## pristine Cu(111), reaction Ta(NtBu)(NMe2)3 → Ta(NtBu)(NMe2)2* + NMe2* (Ta(NtBu)(NMe2)3 = (tert-butylimido)tris(dimethylamido)tantalum) at a full inhibitor layer of butanethiol (bound by BuSH → C4H9S* + ½ H2; 6.1 per nm²), less one molecule per cell,, 1.48 nm² surface unit cell
r2SCAN+rVV10 results
remark: a surface atom is drawn up, over an unknown barrier; an inhibitor lifts off the surface, over an unknown barrier; an unconfirmed saddle; includes a rearrangement of the surface; the inhibitors move aside, over an unknown barrier
reacting Ta-N distance at the transition state: 2.93 Å
reacting N-Cu distance at the transition state: 1.81 Å